DFT results

GGA-PBEsol run on NH2/NH-terminated β-Si3N4(0001) (6.0 NH2 nm⁻², 6.0 NH nm⁻²), band of the rock of NH2 bonded to Si (7 modes per cell) at the reacting site before the step N-H* + MoF6 → N-MoF5* + HF, simulation cell of 1.5 nm² (remark: not checked against measurements) finished: infrared intensity (per cell, field normal to the surface) = 9.2 km/mol
HSE06+D3(BJ)//r2SCAN+rVV10 run on Ir6 cluster on a (101)-oriented α-cristobalite SiO2 substrate with NH2 at an areal density of 4.9 nm⁻², most stable structure located, not reacted with the substrate (remark: the same calculation in r2SCAN+rVV10 missed its lab check; may include a change of the surface itself; rests on an intact structure that is metastable against reacting with the surface; the surface is metastable, as it has a lower form) finished: energy to split into adsorbed clusters of 4 and 2 atoms = 3.13 eV
r2SCAN+rVV10 run on fluorinated (-111) surface of monoclinic HfO2 with 18.3 F atoms per nm², ligand transfer F* + SiCl3(CH3) → Cl* + SiFCl2(CH3), which hands Cl to a top Hf atom (originally bonded to 5 F and 3 O), cell area 1.31 nm² (remark: this method missed its lab check on barriers; the starting site has a lower form; the surface is metastable, as it has a lower form) finished: activation barrier (from the adsorbed state) = 1.04 eV, transition-state energy (relative to the separated reactants) = 0.55 eV, reverse barrier (from the adsorbed products) = 0.82 eV
r2SCAN+rVV10 run on hydrogenated a-SiC containing 42 atom % H (Si40C44H60 supercell), one He atom, TS geometry at one supercell's bottleneck, centred 1.22 Å from the nearest atom of the empty host, with a closest He–H contact of 2.04 Å (remark: the glass is a bond-switching model) finished: harmonic wavenumber of the guest with the glass held still (highest mode) = 360 cm-1, harmonic wavenumber of the guest with the glass held still (2nd highest mode) = 290 cm-1
ωB97X-D3(BJ) run on gaseous Si(OCH3)(OSiH3)3 finished: dipole moment = 1.13 D
r2SCAN ΔSCF on HSE06+D3(BJ) geometries run on a-Al2O3/1L-MoS2 heterostructure, added F atom (bonded to 1 Al at 1.66 Å; 0.8 Å into the amorphous Al2O3 from the interface) at an O dangling bond (backed by one Al) with F in place of the O (charge 0; 0.8 Å into the amorphous Al2O3 from the interface) in a stack (remark: atoms' shifts narrowly missed their lab check; one small model of the interface) finished: core-level F 1s binding energy (from the valence band maximum of monolayer MoS2, calibrated to one measured line) = 683.84 eV
rev-vdW-DF2//r2SCAN+rVV10 run on surface formed by adsorbing HF on bare GaAs(110) at an areal density of 8.9 nm⁻², removal of one surface atom as GaF3(g), cell area 1.35 nm² (remark: not checked against measurements; an upper bound) finished: removal energy (at the easiest site found, with any ligands taken from the surface) = 3.52 eV
HSE06 on r2SCAN geometries run on amorphous phase of In-Ga-Zn-O with 1:4:1 cation stoichiometry, O atom (bonded to 2 Ga and 1 Zn; 3.46 Å from the defect) at an O vacancy (charge 0; the missing O was bonded to 3 Ga; nearest metals Ga at 1.6 Å, Ga at 1.7 Å, Ga at 2.4 Å, Ga at 2.8 Å and Ga at 3.2 Å) (remark: such values missed their lab check; a learned potential made the glass) finished: quadrupole coupling C_Q of ¹⁷O = 5.93 MHz
RPBE on rescaled r2SCAN geometries run on W [Pm-3n], O trapped at a vacancy, the lowest of the inequivalent W sites (remark: not checked against measurements) finished: log10 of the vacancies per host atom needed to trap half of the O (100 °C) = -23.4, log10 of the vacancies per host atom needed to trap half of the O (400 °C) = -13.2, log10 of the vacancies per host atom needed to trap half of the O (800 °C) = -8.5
DD-r2SCAN run on rutile titanium(IV) oxide, Ag-for-Ti substitution (Ag(Ti)), spin magnetic moments of 0 and 1 μB in charge states -1 and -2, respectively, metastable in charge state -2 (remark: the spin is unsure; depends on the cell's size) finished: transition level above valence band (-1/-2) = 1.20 eV, transition level below conduction band (-1/-2) = 2.28 eV
r2SCAN-D4//ωB97X-D3(BJ) run on reaction Ge(NH2)4(g) + e⁻ → Ge(NH2)3⁻(g) + NH2(g) (remark: not checked against measurements) finished: thermochemical threshold energy at 0 K = 2.10 eV
HSE06-D3//r2SCAN+rVV10 run on adsorbed Cl2 on Si(111):CH3 with every surface Si site bearing one CH3, undissociated, 0.87 molecules/nm² (remark: not checked against measurements; the gap nearly closes, so it's sensitive to the cell and method) finished: adsorption energy (negative if bound) = -0.19 eV
r2SCAN meta-GGA run on non-crystalline In-Ga oxide of metal composition In:Ga = 3:1, In atom (bonded to 6 O; 3.83 Å from the defect) at an O vacancy holding two H (charge 0; as two H on metals; the missing O was bonded to 2 In and 2 Ga; nearest metals Ga at 2.1 Å, In at 2.1 Å, Ga at 2.2 Å, In at 2.5 Å and Ga at 3.3 Å) (remark: such values missed their lab check, which had only other elements; a learned potential made the glass) finished: quadrupole coupling C_Q of ¹¹⁵In = -44 MHz, field-gradient asymmetry η = 0.21
LAK on r2SCAN geometries run on amorphous phase of In-Ga-Zn-O with 2:1:1 cation stoichiometry, O atom (bonded to 1 In, 1 Ga and 1 Zn; 3.53 Å from the defect) at an O vacancy holding one H (charge -1; as H on metal; the missing O was bonded to 1 In, 1 Ga and 1 Zn; nearest metals In at 2.2 Å, In at 2.6 Å, Ga at 3.3 Å, Zn at 3.6 Å and Ga at 3.8 Å) (remark: such values missed their lab check; a learned potential made the glass; it may ionize in a larger cell; metals trap two of the electrons, and in HSE06 such forms are almost never as stable as charge +1; includes a lasting rearrangement of the glass) finished: quadrupole coupling C_Q of ¹⁷O = 3.96 MHz
r2SCAN meta-GGA run on InGaZnO4 in a low-density amorphous state at 5.24 g/cm³, In atom (bonded to 6 O; 3.96 Å from the defect) at interstitial H (charge -1; as a hydroxyl; nearest metals Zn at 2.5 Å, Ga at 2.5 Å, In at 2.6 Å, In at 2.7 Å and Zn at 3.0 Å) (remark: not checked against measurements; a learned potential made the glass; metals trap two of the electrons, and in HSE06 such forms are almost never as stable as charge +1; includes a lasting rearrangement of the glass; without the cell's charged background, about 0.2 eV higher per unit of positive charge; with the core hole its sign may differ) finished: initial-state In 1s binding-energy shift (relative to its element's mean in the defect-free film) = -0.45 eV, initial-state In 1s binding-energy shift (relative to the same atom without the defect) = -0.23 eV
transition-state theory on rev-vdW-DF2//r2SCAN+rVV10 run on Cl/Si0.5Ge0.5(100)-(2×1) at a coverage of one Cl on each dimer atom, etch step (*Ge)2(*SiCl)GeCl + HCl(g) → (*Ge)(*SiCl)GeCl2 + *GeH (HCl breaking the Ge-Ge back bond), central Ge, starting bonds to Cl/Ge/Ge/Si = 2.16/2.44/2.45/2.47 Å, dissociation of the 2.45 Å bond, 1.22 nm² per cell (remark: r2SCAN+rVV10 missed its lab check on barriers; a lower path may exist; one random arrangement of the alloy) finished: log10 of the rate of crossing the barrier in s⁻¹ (from the gas at 1 Torr, per free site, 25 °C) = -20.1, log10 of the rate of crossing the barrier in s⁻¹ (from the gas at 1 Torr, per free site, 250 °C) = -10.3, log10 of the rate of crossing the barrier in s⁻¹ (from the gas at 1 Torr, per free site, 600 °C) = -4.9, log10 of the rate constant of crossing the barrier in s⁻¹ (from the adsorbed state, 25 °C) = -13.7